First-principles data

At the r2SCAN level, Ti8Al4C3O in P-3m1 shows a colour CIELAB (L*) of 74, a colour CIELAB (a*) of 0.00, a colour CIELAB (b*) of 2 and a colour CIELAB (C*) of 2.

At the r2SCAN level, Ca2MgIn9 in P4/mmm shows a colour CIELAB (L*) of 94, a colour CIELAB (a*) of -1, a colour CIELAB (b*) of 2 and a colour CIELAB (C*) of 2.

According to r2SCAN, Sc2Mg2Pd in I4/mmm has a colour CIELAB (L*) of 80, a colour CIELAB (a*) of 4, a colour CIELAB (b*) of 10 and a colour CIELAB (C*) of 11.

At the r2SCAN+rVV10 level, Ba2Ni2Ga in R-3m shows a colour CIELAB (L*) of 74, a colour CIELAB (a*) of 0.00, a colour CIELAB (b*) of 0.00 and a colour CIELAB (C*) of 1.